Calculated properties

| Formula | Space group | System | Functional | Substitution energy [eV] |
|---|---|---|---|---|
| La2 O5 Zr1 | #63 | Y substituting for La (YLa), 1 of 8 replaced | PBEsol | -0.3 |
| B1 Fe2 Rh6 | #225 | C substituting for B (CB), 1 of 4 replaced | PBEsol | 0.9 |